H-covered Ge(100)-p(2×1) with all dimers doubly occupied (one H per dimer Ge), C atom (in C2H5Zn; bonded to 3 H and C) of the adsorbed product of the step Ge-H* + ZnEt2 → Ge-ZnEt* + C2H6, areal coverage of 0.78 per square nanometer | r²SCAN ΔSCF on r²SCAN+rVV10 geometries (remark: not checked against measurements; the product may have lower forms) | ΔEB(C 1s) versus C bonded to 3 H and C in ZnEt2 vapour: -1.13 eV | initial-state part of the C 1s shift (relative to C bonded to 3 H and C in gaseous ZnEt2): 0.34 eV | final-state (screening) component of the C 1s core-level shift relative to C bonded to 3 H and one C neighbour in gaseous diethylzinc: -1.47 eV
Si dangling bond (backed by one Ge, one O and one Si) with Sb in place of the Si near the interface of HfO2/SiO2 on Si0.5Ge0.5(001) strained to Si, 0.6 Å into the Si0.5Ge0.5 from interface 1, its upper (001) face against SiO2 | HSE06 hybrid DFT (remark: one site in one model) | total spin moment in charge state 0: 0.00 μB | minimum bond length at the Sb atom (Sb–O bond), charge state 0: 2.018 Å | intrinsic atomic orbital (IAO) partial charge of Sb in charge state 0: 0.62 e
α-Al2O3, zinc–gallium complex (Zn_Al–Ga_Al), charge -1, atom: Ga with 6 O at 1.87 to 2.11 Å, part of the defect | r2SCAN meta-GGA | QTAIM atomic charge of Ga in the ground state: 1.99 e
amorphous Ga2O3, Ga atom (with a share of the trapped electrons; neighbours O at 1.88, 1.97, 2.08 and 2.08 Å; nearest metal Ga at 2.54 Å; 1.65 Å from the defect) at an O vacancy (charge 0; the missing O was bonded to 3 Ga; nearest metals Ga at 1.4 Å, Ga at 1.7 Å, Ga at 2.3 Å, Ga at 3.0 Å and Ga at 3.6 Å) | LAK on r²SCAN geometries (remark: such values missed their lab check; a learned potential made the glass) | nuclear quadrupole coupling constant C_Q of ⁷¹Ga: -28.5 MHz | EFG asymmetry parameter η: 0.16
HfN (Fm-3m), Bi migration by the vacancy mechanism, on N's site, paired with a vacancy of N | r2SCAN meta-GGA (remark: not checked against measurements; activation energies built on it missed their lab check) | Em (3D): 3.16 eV | E_saddle,max (solute hops) − E_min (solute–vacancy pair): 3.01 eV
Aurivillius-phase SrBi2Ta2O9 (Cmc21), As on O's site, on the 8b site with 1 Ta neighbours at a mean 1.89 Å | r2SCAN meta-GGA | arsenic Bader net charge at a total defect charge of +7: 2.78 e | arsenic Bader net charge at a total defect charge of +5: 1.67 e | arsenic Bader net charge at a total defect charge of +3: 0.87 e | arsenic Bader net charge at a total defect charge of -1: -1.05 e
SiHCl2 adsorbed on Si-terminated CoSi2(111) with 3.4 EtCp groups per nm² adsorbed beforehand, slab cell with a surface area of 1.49 nm² | r²SCAN+rVV10//rev-vdW-DF2 (remark: the same calculation in rev-vdW-DF2 missed its lab check on clean surfaces; the layer has a lower arrangement that the search missed; the clean surface's cell may differ in width) | weakening of adsorption relative to the clean surface (positive if weaker): 0.34 eV
quartz-type GeO2, hydrogen–aluminum complex (H_i–Al_Ge), ground-state structure at each charge state q | DD-r²SCAN (remark: the supercell may bias an open shell's anisotropy; not checked against measurements) | dE_f/dε_∥ ((001) biaxial strain, tension positive, charge state +1, EF = E_VBM): -2 meV/% | dE_f/dε for uniaxial stress ∥ [100] (ε > 0 in tension, q = +1, EF = E_VBM, min. over orientations): -22 meV/% | formation energy change per unit tensile strain under [100] uniaxial stress, highest value over orientations, q = +1, EF at the valence band maximum: 10 meV/%
HBr attack on an Al(OH)2(H2O)-NH2 cluster representing AlN with Al–N bond rupture in aqueous medium, route starting with metal binding of the new group, in 1 M pre-associated etchant with 3 extra explicit solvent waters | ωB97M-V/C-PCM//B3LYP-D4 (remark: this method missed its lab check; the change with temperature is unreliable; the metal has fewer neighbors than in many solids, so may react far more easily than its film; the metal may hold too few waters; ωB97M-V's barriers on metals are below measured ones) | log10 of the per-bond transition state theory rate in s⁻¹ at 80 °C with 1 M preformed etchant complex: 4.8
substrate-free ZrO2 film with a thickness of 6 cation layers, cut parallel to the (010) plane of the polar Pca21 crystal, polar axis c, bare 2×1 supercell (54 Å²), 1 Sr_Zr and 1 V_O in the middle layers | r²SCAN+rVV10 (remark: not checked against measurements) | effective coordination number averaged over Sr sites: 7.2 | average bond length around strontium: 2.477 Å | average q_Bader(Sr): 1.60 e | d_min(Sr–V_O): 4.07 Å | mean bond-vector change far from the dopant atoms: 0.12 Å
SiH2I2 on Ni-terminated δ-Ni2Si(100) (b < a < c setting) with 2.9 PF3 nm⁻² preadsorbed, slab cell with a surface area of 1.05 nm² | r²SCAN+rVV10//rev-vdW-DF2 (remark: the same calculation in rev-vdW-DF2 missed its lab check on clean surfaces; the layer rearranges into a higher form than its reference, and a lower one may exist; a pose with a barely broken bond is lower; an adsorbate has partly split; an adsorbed state may be short-lived; it may split as it lands) | Ead (negative = bound): -2.43 eV | weakening of adsorption relative to the clean surface (positive if weaker): 0.42 eV
amorphous Ga-Zn oxide (Ga:Zn = 1:5), O atom (bonded to 4 Zn; 2.92 Å from the defect) at interstitial H (charge -1; as H on metal; nearest metals Zn at 1.7 Å, Zn at 2.0 Å, Zn at 2.4 Å, Zn at 2.5 Å and Zn at 2.9 Å) | LAK on r²SCAN geometries (remark: such values missed their lab check; a learned potential made the glass; usually not the lowest form at this charge; the sign means little, as η is near 1) | ¹⁷O C_Q: 2.18 MHz
adatom of phosphorus on the (100)-oriented iridium surface, P areal density 1.7 nm⁻², minimum-energy site | r²SCAN+rVV10 on rescaled rev-vdW-DF2 geometries (remark: the same calculation in rev-vdW-DF2 missed its lab check on pure metals; the real surface reconstructs, unlike this one; not fully relaxed) | adsorption energy for PH3(g) + * → P* + 3/2 H2(g) (negative if exothermic): -3.24 eV
quartz (SiO2) (#154), copper–gallium complex (Cu_i–Ga_Si), charge +1, spin 1/2, about C1 symmetry, nucleus: O with 1 Si at 1.64 Å, 1 Cu at 1.85 Å and 1 Ga at 1.91 Å, 1.85 Å from the atom with the most spin | DD-PBE0 on HSE06 geometries | isotropic part of the ¹⁷O hyperfine tensor: -34.1 MHz | anisotropic ¹⁷O hyperfine coupling constant b (A∥ = a + 2b): -10.2 MHz | e²qQ/h for ¹⁷O: 4.82 MHz | integrated spin magnetization in the atom's Voronoi volume: 0.050 electrons
gallium dangling bond back-bonded to three nitrogen atoms near the interface of Si3N4 on polar Al0.25Ga0.75N faces, 0.6 Å into the Al0.25Ga0.75N from interface 1, the metal face, (0001), of Al0.25Ga0.75N against Si3N4, total charge 0, reaction: Ga• + H2 → Ga-H + H | LC-ωPBE (remark: one path at one site in one model; an end point may not be fully relaxed; not checked against measurements) | reaction energy from isolated reactants to isolated products: 0.89 eV
antiparallel heterobilayer of CdCl2 (top) and GaSe (bottom) under the AbbA BaC → AbbA CbA sliding transition, stacking listed bottom to top, anions in uppercase, layers strained to a common in-plane lattice constant | rev-vdW-DF2 (remark: not checked against measurements; sensitive to the choice of valence shells) | interlayer binding energy (in AbbA CbA stacking): 13.49 meV/Å² | interlayer sliding barrier from the AbbA CbA stacking: 13.61 meV per unit cell | sliding barrier per area (out of AbbA CbA stacking): 1.090 meV/Å² | sliding barrier starting from the AbbA BaC stacking configuration: 12.10 meV per unit cell | peak interlayer shear stress (out of AbbA CbA stacking): 250 MPa
InGaZnO4 (P2/m), Hf on In's site next to a vacancy of Ga, with its cations ordered, on the In site with 6 O neighbours at a mean 2.19 Å, net spin 1 μB at charge +1 and 2 μB at charge 0, in a metastable form at charge +1 | HSE06 + one-dimensional multiphonon theory (remark: may be a broken-symmetry spin state; one charge is never the lowest (negative U); the carrier's state changes on the way, so the curve is extrapolated; from an extrapolated curve; other routes probably dominate; such values missed their lab check badly, and real capture can be far faster) | direct MPE electron capture cross section at 300 K (initial charge +1): 4.4e-21 cm² | direct MPE electron capture cross section at 150 K (initial charge +1): 1.5e-22 cm² | direct MPE electron capture cross section at 450 K (initial charge +1): 7.4e-20 cm² | nonradiative electron capture coefficient at 300 K, direct multiphonon emission, for a center initially in charge state +1: 1e-13 cm³/s | Ea of the electron capture cross section around 300 K, defect initially in charge state +1: 0.17 eV
aqueous conversion of [Cu(C9H6NO)(H2O)4]⁺ (octahedral, doublet, ligand bound by 1 phenolic O and 1 ring N) to [Cu(C9H6NO)(H2O)3]⁺ (square pyramidal, doublet, ligand bound by 1 phenolic O and 1 ring N), balanced by liquid water; ligand, in any protonation state: 8-hydroxyquinolinate | ωB97M-V/SMD//B3LYP-D4 with no outer waters (remark: not checked against measurements) | standard Gibbs energy change (ΔG°, 25 °C): -1.0 kJ mol⁻¹
wurtzite AlN (P63mc), Hf on Al's site next to S on N's site, charge 0, spin 1, about C3v symmetry, nucleus: Al with 4 N at 1.84 to 1.91 Å, 3.2 Å from the atom with the most spin, mean of 6 alike | r²SCAN on HSE06 geometries | integrated spin magnetization in the atom's Voronoi volume: 0.031 electrons
gas-phase dissociative ionization e⁻ + Sc(NMe2)2(OH) → Sc(NMe2)(OH) + NMe2⁺ (rearranged) + 2 e⁻ | PBE0-D3(BJ)//ωB97X-D3(BJ) (remark: not checked against measurements) | thermodynamic threshold energy at 0 K: 9.46 eV
amorphous 5:1:3 indium-gallium-zinc oxide, O atom (bonded to 2 In and 2 Zn at 1.93 to 2.15 Å), quenched sample no. 5, free of defects | r2SCAN meta-GGA (remark: such values missed their lab check; a learned potential made the glass) | ¹⁷O C_Q: 2.94 MHz | EFG asymmetry parameter η: 0.42
ordered Hf0.5Zr0.5O2 (#7), vacancy–yttrium complex (V_O–Y_Zr), polar orthorhombic phase, Hf and Zr in alternate (001) planes, charge 0, spin 1/2, on the O site with 1 Hf and 2 Zr at a mean 2.11 Å, about C1 symmetry, nucleus: Zr with 6 O at 2.01 to 2.25 Å, 3.59 Å from the atom with the most spin | HSE06 hybrid DFT (remark: the isotropic part is numerically unsure by about 3 MHz; the isotropic part lacks core polarization) | ⁹¹Zr hyperfine interaction tensor eigenvalue closest to zero: -28.0 MHz | ⁹¹Zr principal hyperfine coupling constant of intermediate magnitude: -31.2 MHz | A(⁹¹Zr) principal value (largest in magnitude): -61.1 MHz
amorphous Ga-Zn oxide (Ga:Zn = 1:1), Ga atom (bonded to 4 O; 3.77 Å from the defect) at an O vacancy holding one H (charge -1; as H on metal; the missing O was bonded to 2 Ga and 1 Zn; nearest metals Ga at 1.2 Å, Ga at 1.7 Å, Zn at 2.7 Å, Ga at 3.5 Å and Zn at 3.6 Å) | r2SCAN meta-GGA (remark: such values missed their lab check; a learned potential made the glass; metals trap two of the electrons) | nuclear quadrupole coupling constant C_Q of ⁷¹Ga: 12.3 MHz | EFG asymmetry parameter η: 0.40
amorphous 2:1:1 indium-gallium-zinc oxide, O atom (bonded to 2 In and 1 Ga; 2.84 Å from the defect) at an O vacancy with one H 2.1 Å away (charge -1; as H on metal; the missing O was bonded to 2 In and 1 Ga; the metals nearest to the vacant site are Ga at 1.5 Å, In at 1.7 Å, In at 2.3 Å, Ga at 3.8 Å and In at 3.9 Å) | HSE06 on r²SCAN geometries (remark: such values missed their lab check; a learned potential made the glass; metals trap two of the electrons, and in HSE06 such forms are almost never as stable as charge +1) | ¹⁷O C_Q: 5.84 MHz
H at an interstitial site in amorphous In-Ta oxide (In:Ta = 5:1 at. ratio), site mean | HISS + transition-state theory with r²SCAN prefactors (remark: a learned potential made the glass; not checked against measurements; in r2SCAN it would probably ionise first at most sites) | log10 of the hop rate (s⁻¹) for the lowest-barrier H jump between metal atoms, charge state -1, 100 °C: -1.2 | log10 of the hop rate (s⁻¹) for the lowest-barrier H jump between metal atoms, charge state -1, 250 °C: 2.9 | log10 of the hop rate (s⁻¹) for the lowest-barrier H jump between metal atoms, charge state -1, 400 °C: 5.3
*CHCHCHCHCCHCH → *CHCHCCHCHCHC + *H over Rh(100) | rev-vdW-DF2 (remark: not checked against measurements) | reaction energy for separately adsorbed reactants and products: -0.17 eV
cubic Y2O3 (Ia-3), Ge on Y's site next to Si on Y's site, charge +1, spin 1/2, on the Y site with 6 O at a mean 2.28 Å and the Y site with 6 O at a mean 2.28 Å, about C1 symmetry, nucleus: Si with 4 O at 1.66 to 1.69 Å, part of the defect, 3.97 Å from the atom with the most spin | HSE06 hybrid DFT (remark: this charge is never the stable one; the isotropic part lacks core polarization) | ²⁹Si isotropic hyperfine coupling constant: -0.86 MHz | axial component b of the ²⁹Si hyperfine tensor (A∥ = a + 2b): 0.20 MHz
bare GaAs(110), C atom (bonded to 2 H, C and Al, and to Ga of the surface) of intact adsorbed AlEt3, coverage 0.74 per nm² | HSE06 ΔSCF on r²SCAN+rVV10 geometries (remark: not checked against measurements; partly dissociated, with a bond stretched by over 18%) | ΔEB(C 1s) with C bonded to 2 H, C and Al in gas-phase AlEt3 as zero: -0.32 eV
H on TaSi2(10-12), Si-terminated and precovered with 15.7 H adatoms/nm², slab cell with a surface area of 1.53 nm² | rev-vdW-DF2 (remark: the surface itself rearranges; the layer has a lower arrangement that the search missed; the search may have missed a lower arrangement of the layer) | shortest H-Si distance (adsorbate H, surface Si): 1.64 Å | shortest H-Ta distance (adsorbate H, surface Ta): 1.88 Å
vacancy-compensated Sc-doped Pca2₁ Hf0.5Zr0.5O2, Sc on 12.5% of cation sites and vacancies on 3.12% of O sites, (001) epitaxial film, -2% biaxial strain, alloy modeled by one Hf14Zr14Sc4O62 SQS, polarization reversal of 32 formula units along the lowest path found without constraints | GGA-PBEsol (remark: not checked against measurements; the polar phase is strongly distorted) | activation barrier for ferroelectric switching: 18.4 meV per formula unit
H abstraction from N2H4* to give NH2NH* and H* on Mo(321) bearing 1.2 PhEt per nm², 1.67 nm² cell, PhEt: ethylbenzene | optB88-vdW//rev-vdW-DF2 (remark: the same calculation in rev-vdW-DF2 missed its lab check on clean surfaces' barriers; any barrier to entering the layer is left out) | ETS relative to the gas-phase reactant: -1.14 eV
amorphous InGaO_x (In/Ga = 2/1), O atom (bonded to 3 In at 2.08 to 2.13 Å), quenched sample no. 4, free of defects | HSE06 on r²SCAN geometries (remark: such values missed their lab check; a learned potential made the glass) | ¹⁷O C_Q: 3.54 MHz